- non-crystalline In-Zn oxide of metal composition In:Zn = 1:2, O atom (neighbours Zn at 1.95 Å (which has 4 O), Zn at 1.97 Å (4 O), In at 2.17 Å (5 O), In at 2.48 Å (6 O)), defect-free, quenched sample 6: r2SCAN ΔSCF (remark: not checked against measurements; a learned potential made the glass) E_B(O 1s) − ⟨E_B(O 1s, defect-free film)⟩ -0.30 eV
- amorphous In-Ga-Zn oxide (In:Ga:Zn = 2:1:2), O atom (neighbours Ga at 1.87 Å (which has 4 O), In at 2.08 Å (5 O), In at 2.19 Å (6 O); 3.76 Å from the defect) at an O vacancy (charge 0; the missing O was bonded to 2 In, 1 Ga and 1 Zn; nearest metals Zn at 1.5 Å, Ga at 1.6 Å, In at 2.7 Å, In at 2.7 Å and Zn at 3.2 Å): HSE06 ΔSCF on r2SCAN geometries (remark: not checked against measurements; a learned potential made the glass) E_B(O 1s) − ⟨E_B(O 1s, defect-free film)⟩ 0.03 eV
- SiO2 on 4H-SiC(1-100), O atom (bonded to 2 Si at 1.63 to 1.65 Å with an angle of 124°; 3.1 Å from the defect's centre; 0.3 Å into the amorphous SiO2 from the interface) at interstitial H (charge -1; 1.2 Å into the amorphous SiO2 from the interface) in a stack: HSE06 ΔSCF (remark: atoms' shifts narrowly missed their lab check; one small model of the interface; its carriers may lie in a trap of the stack's own; atoms move off their sites; the H stays a proton, with its electrons on the stack's own atoms) change in the same atom's O 1s binding energy on introducing the defect -0.35 eV
- A-lanthanum oxide, Ge_{La}-H_{i} complex, charge +2, atom: O with 5 La at 2.40 to 2.81 Å, 3.6 Å from the defect: PBEsol ΔSCF on r2SCAN geometries (remark: such values missed their lab check) O 1s core-level shift relative to the same site in the perfect crystal -0.07 eV, O 1s BE shift referenced to the mean over O sites in the pristine host -0.33 eV
- fluorinated monoclinic HfO2(-111), with 18.3 F per nm², O atom (bonded to O and 3 Hf of the surface) of adsorbed atomic O, coverage 0.76 per nm²: HSE06 ΔSCF on r2SCAN+rVV10 geometries (remark: not checked against measurements; the surface is metastable, as it has a lower form; a bond of the surface opens; less sure, as electrons probably drifted into a level that the hole pulls down) O 1s XPS peak shift in binding energy, referenced to O with 2 bonded H neighbours in H2O vapour 0.78 eV
- amorphous oxide with a metal composition of In:Ga:Zn = 3:2:1, O atom (neighbours Ga at 1.90 Å (which has 5 O), Zn at 1.93 Å (4 O), Zn at 1.97 Å (5 O), In at 2.64 Å (5 O); 2.66 Å from the defect) at an O vacancy (charge +2; the missing O was bonded to 2 In, 1 Ga and 1 Zn; nearest metals In at 2.4 Å, In at 2.5 Å, Ga at 2.6 Å, Zn at 2.9 Å and Zn at 3.0 Å): LAK ΔSCF on r2SCAN geometries (remark: not checked against measurements; a learned potential made the glass; without the cell's charged background, about 0.2 eV higher per unit of positive charge) E_B(O 1s) − ⟨E_B(O 1s, defect-free film)⟩ 0.11 eV
- non-crystalline In-Zn oxide of metal composition In:Zn = 1:5, O atom (neighbours Zn at 1.90 Å (which has 4 O), Zn at 1.93 Å (4 O), Zn at 2.02 Å (4 O), Zn at 2.15 Å (5 O); 2.83 Å from the defect) at interstitial H (charge -1; as H on metal; nearest metals Zn at 1.6 Å, Zn at 1.8 Å, Zn at 2.2 Å, Zn at 3.3 Å and Zn at 3.3 Å): HSE06 ΔSCF on r2SCAN geometries (remark: not checked against measurements; a learned potential made the glass; usually not the lowest form at this charge; includes a lasting rearrangement of the glass; without the cell's charged background, about 0.2 eV higher per unit of positive charge) E_B(O 1s) − ⟨E_B(O 1s, defect-free film)⟩ -0.49 eV
- non-crystalline In-Zn oxide of metal composition In:Zn = 1:1, O atom (neighbours Zn at 1.98 Å (which has 5 O), In at 2.07 Å (5 O), In at 2.20 Å (6 O); 2.72 Å from the defect) at interstitial H (charge -1; as H on metal; nearest metals Zn at 1.7 Å, Zn at 1.7 Å, Zn at 2.1 Å, In at 3.4 Å and Zn at 3.5 Å): LAK ΔSCF on r2SCAN geometries (remark: not checked against measurements; a learned potential made the glass; usually not the lowest form at this charge; includes a lasting rearrangement of the glass; without the cell's charged background, about 0.2 eV higher per unit of positive charge) E_B(O 1s) − ⟨E_B(O 1s, defect-free film)⟩ -1.00 eV
- amorphous Ga2O3, O atom (neighbours Ga at 1.88 Å (which has 4 O), Ga at 1.90 Å (4 O), Ga at 1.94 Å (4 O); 2.56 Å from the defect) at an O vacancy (charge 0; the missing O was bonded to 3 Ga; nearest metals Ga at 1.4 Å, Ga at 1.8 Å, Ga at 2.2 Å, Ga at 2.8 Å and Ga at 3.0 Å): LAK ΔSCF on r2SCAN geometries (remark: not checked against measurements; a learned potential made the glass) E_B(O 1s) − ⟨E_B(O 1s, defect-free film)⟩ 0.75 eV
- hydroxylated w-ZnO(10-10), 3.0 OH_t + 3.0 OH_b + 3.0 H2O per nm², O atom (in C5H7O2; bonded to C, and to Zn of the surface; one of 2 alike) of reacted acetylacetone (enol) (split into C5H7O2 (on Zn) and H (on O)), coverage 0.75 per nm²: HSE06 ΔSCF on r2SCAN+rVV10 geometries (remark: not checked against measurements; other products may be lower) O 1s core-electron binding energy (CEBE) shift referenced to O attached to C in an isolated Hacac molecule -1.22 eV
- Al2O3 on Ga-terminated GaAs(001), O atom (bonded to 2 Al at 1.82 to 1.91 Å and 1 Ga at 1.95 Å; 3.6 Å from the defect's centre; 1.2 Å into the amorphous Al2O3 from the interface) at a Ga dangling bond (backed by two As and one O) with added Cl (charge 0; 0.2 Å into the GaAs from the interface) in a stack: PBEsol ΔSCF on HSE06 geometries (remark: atoms' shifts narrowly missed their lab check; one small model of the interface) change in the same atom's O 1s binding energy on introducing the defect -0.25 eV, initial-state part of the defect-induced O 1s BE shift (same atom, with vs. without the defect) -0.27 eV, final-state contribution to the O 1s core-level shift relative to the same atom without the defect 0.02 eV
- amorphous In-Ga oxide (In:Ga = 2:1), O atom (neighbours In at 2.15 Å (which has 5 O), In at 2.21 Å (5 O), In at 2.22 Å (5 O), In at 2.38 Å (6 O); 2.33 Å from the defect) at an O vacancy (charge 0; the missing O was bonded to 2 In and 1 Ga; nearest metals Ga at 1.6 Å, In at 2.0 Å, In at 2.6 Å, In at 3.1 Å and In at 3.4 Å): r2SCAN ΔSCF (remark: not checked against measurements; a learned potential made the glass) E_B(O 1s) − ⟨E_B(O 1s, defect-free film)⟩ 0.23 eV